Simulation summary

* Ba-alloyed rock-salt CaO containing 2 Ba in place of Ca per 16 formula units, one quasi-random cell, stress-free, space group Fmmm, pseudocubic axes a ≤ b ≤ c: PBEsol on r²SCAN+rVV10 geometries (remark: not checked against measurements) mean O Born charge Z* parallel to a -2.42 e, mean O BEC along b -2.42 e, mean O Born charge Z* parallel to the c axis -2.42 e